With DFT (r2SCAN), we obtain for Ba$_2$AgO(PO$_4$) [Pbcm] a calculated density of 5.28 g/cc, a formation energy with respect to competing phases of 56 meV/atom and an E$_{coh}$ per atom of 5.31 eV atom⁻¹.
Calculations on Mn$_2$Sc$_3$AlO$_8$ [P2$_1$/m] with r²SCAN+U yield a ΔH$_f$ of -3.19 eV atom⁻¹.